## Zn2Ir2TiScMg2 in P-4m2, tetragonal
DFT (PBEsol) results
density of states within about 0.2 eV of the Fermi energy: 0.638 states/eV per atom
arithmetic mean of the Voigt and Reuss shear moduli: 47.79 GPa
Hill Young's modulus EH: 127.5 GPa
elastic constant C11: 212.7 GPa
elastic constant C12: 59.32 GPa
elastic constant C13: 113.0 GPa